First-principles data

| Formula | System | Theory | Remark | Result |
|---|---|---|---|---|
| reaction cyclo[C(CH2CH3)CH2CHCHCHCH]* → PhEt* + H* on Mo(321) | PhEt: ethylbenzene | harmonic transition-state theory on RPBE//rev-vdW-DF2 | - | log10(k_f/s⁻¹) at 200 °C 11.1; log10(k_f/s⁻¹) at 300 °C 11.5; log10(k_f/s⁻¹) at 400 °C 11.9; log10 of the site-normalized backward rate constant in s⁻¹ at unit coverages, 300 °C 3.7 |
| the reaction Ti(NH3)Br* → Ti(NH3)* + Br* on N/Ti-terminated TiN(100) | - | harmonic transition-state theory on rev-vdW-DF2 | this method missed its lab check on barriers | log10(k_f/s⁻¹) at 200 °C 1.8; log10(k_f/s⁻¹) at 300 °C 3.9; log10(k_f/s⁻¹) at 400 °C 5.4 |
| the reaction Rh(CH3C(O)CHC(CH2)O)(acac)2* → Rh(acac)2* + CH3C(O)CHC(CH2)O* on Rh(211) | acac: acetylacetonate | harmonic transition-state theory on r²SCAN+rVV10//rev-vdW-DF2 | the same calculation in rev-vdW-DF2 missed its lab check on barriers; the slab's lower magnetic state isn't used | log10(k_f/s⁻¹) at 200 °C 3.7; log10(k_f/s⁻¹) at 300 °C 5.7; log10(k_f/s⁻¹) at 400 °C 7.1; log10 of the site-normalized backward rate constant in s⁻¹ at unit coverages, 300 °C -2.7 |
| H loss from cyclo[CCHCHCHCH]* to the surface, giving cyclo[CCCHCHCH]* + H*, on Al/Rh-terminated RhAl(110) | - | harmonic transition-state theory on RPBE//rev-vdW-DF2 | - | log10(k_f/s⁻¹) at 200 °C 9.2; log10(k_f/s⁻¹) at 300 °C 10.0; log10(k_f/s⁻¹) at 400 °C 10.5; log10 of the site-normalized backward rate constant in s⁻¹ at unit coverages, 300 °C 5.9 |
| CH3OH* + Cl* → CH3O* + HCl* on Ir(111) predosed to 7.8 Cl per nm² | simulation cell of 1.03 nm² in the surface plane | harmonic transition-state theory on optB88-vdW//rev-vdW-DF2 | the same calculation in rev-vdW-DF2 missed its lab check on clean surfaces' barriers; the layer rearranges into a higher form than its reference, and a lower one may exist; the barrier may be too high, as the path starts above the reactants' lowest state; the search may have missed a lower arrangement of the layer | log10(k_f/s⁻¹) at 200 °C, per site at unit coverages 0.7; log10(k_f/s⁻¹) at 300 °C, per site at unit coverages 2.9; log10(k_f/s⁻¹) at 400 °C, per site at unit coverages 4.4; log10 of the site-normalized backward rate constant in s⁻¹ at unit coverages, 300 °C 8.7 |
| dissociation of adsorbed C2H5 to adsorbed CH3 and CH2 on N-terminated ε-TaN(10-11) | - | harmonic transition-state theory on r²SCAN+rVV10//rev-vdW-DF2 | the same calculation in rev-vdW-DF2 missed its lab check on barriers | log10(k_f/s⁻¹) at 200 °C -0.1; log10(k_f/s⁻¹) at 300 °C 2.4; log10(k_f/s⁻¹) at 400 °C 4.1; log10 of the site-normalized backward rate constant in s⁻¹ at unit coverages, 300 °C -3.8 |
| the reaction CHCHCHC* → CHCHC* + CH* on Ru(0001) precovered with 11.8 O per nm² | 1.02 nm² cell | harmonic transition-state theory on r²SCAN+rVV10//rev-vdW-DF2 | the same calculation in rev-vdW-DF2 missed its lab check on clean surfaces' barriers | log10(k_f/s⁻¹) at 200 °C 2.8; log10(k_f/s⁻¹) at 300 °C 4.6; log10(k_f/s⁻¹) at 400 °C 5.9 |
| reaction SiCl* + H* → HCl* + Si* on Mo/Si-terminated tetragonal MoSi2(110) | - | harmonic transition-state theory on rev-vdW-DF2 | this method missed its lab check on barriers; only an estimate, as no saddle converged | log10(k_f/s⁻¹) at 200 °C, per site at unit coverages 0.3; log10(k_f/s⁻¹) at 300 °C, per site at unit coverages 2.5; log10(k_f/s⁻¹) at 400 °C, per site at unit coverages 4.1; log10 of the site-normalized backward rate constant in s⁻¹ at unit coverages, 300 °C 9.5 |